According to HSE06, the PtAs(10-10) surface (space group #194) (thickness t = 10.1 Å) has a calculated E_gap of 0.00 eV.

At the PBEsol+DMFT level, Rh4Ni (space group I4/m) shows a calculated E_gap of 0.00 eV.

At the LDA level, the D024 TiNi3(0001) surface (thickness t = 14.4 Å) shows a calculated E_gap of 0.00 eV.

At the LDA level, the KLiCu2Cl4(001) surface (space group #23) (thickness t = 12.0 Å) shows a calculated E_gap of 2.25 eV.

At the HSE06 level, PbBiO2F (space group #11) shows a calculated E_gap of 3.30 eV.

According to HSE06, K2HfHF5 (space group #38) has a calculated E_gap of 6.63 eV.

According to mTASK, the SrMg2Ag(001) surface (space group #63) (thickness t = 12.6 Å) has a calculated E_gap of 0.00 eV.

According to HSE06, the (11-20) surface of Cd2ZnS2Te (space group P3m1) (6.2 Å film) has a calculated E_gap of 2.43 eV.

At the HSE12s level, the (11-20) surface of Pt2SnBi (space group P-6m2) (10.6 Å film) shows a calculated E_gap of 0.00 eV.

At the HISS+SOC level, ScTiIrNi (space group F-43m) shows a calculated E_gap of 0.00 eV.

At the HSE12s level, the V2Ru(0001) surface (space group #164) (thickness t = 13.3 Å) shows a calculated E_gap of 0.00 eV.

According to vdW-DF3-opt2, the (100) surface of KLiZnTe2 (space group I-4m2) (17.3 Å film) has a calculated E_gap of 1.17 eV.

At the HSE06 level, β-Y2Si2O7 (space group C2/m) shows a calculated E_gap of 6.54 eV.

According to HSE06, RuFeIr3 (space group #12) has a calculated E_gap of 0.00 eV.

At the HSE06 level, NiBiO4 (space group #109) (remark: doubtful) shows a calculated E_gap of 0.96 eV.

At the GGA-PBEsol level, the ScRhGe(010) surface (space group #62) (thickness t = 6.2 Å) shows a calculated E_gap of 0.00 eV.